Calculated properties

formula	space group	case	method	result
AgCu2In	F-43m	-	PET-MAD-S 1.6 (machine-learned potential)	volume 15.4 Å³/atom
ordered Cd$_{0.5}$Hg$_{0.5}$I$_{2}$	P$\bar{4}$m2, #115	-	LDA	m$_{e}$* 0.20 mₑ
TiW$_{4}$	C2/m, #12	uniaxial [010] strain of -2.25%, laterally clamped	GGA-PBE	density of states within about 0.2 eV of the Fermi energy 0.607 states/eV per atom; E$_{strain}$ 10.93 meV atom⁻¹; uniaxial stress (+ tensile, − compressive) -9.631 GPa
Bi2TeSe	P3m1	-3% uniaxial strain along [1-100]	PBE+D3(BJ)	a 4.237 Å; unit-cell edge length c 23.44 Å; ρ$_{calc}$ 8.378 g/cm^3; mean nearest-neighbour distance 2.998 Å; d$_{min}$(Bi–first shell) 2.874 Å; largest Bi–ligand distance in the first coordination shell 3.373 Å
LiSnTeSe	R3m, #160	in the AgSnTeSe lattice	GGA-PBE	mean nearest-neighbour distance 2.881 Å; avg. NN distance at the Li site (6 neighbors) 2.914 Å
PdS$_{2}$	P6$_{3}$/mmc, #194	-	LDA	ΔE relative to Pbca 379.2 meV atom⁻¹
AgAuCuBi	P3m1, #156	-	RPBE	density of states within about 0.2 eV of the Fermi energy 0.410 states/eV per atom; mean magnitude of the group velocity on the Fermi surface 7.773 10⁵ m/s
CdI2	-	sheet, +2.25% biaxial strain in its plane	SCAN	conduction band minimum below the vacuum level 3.87 eV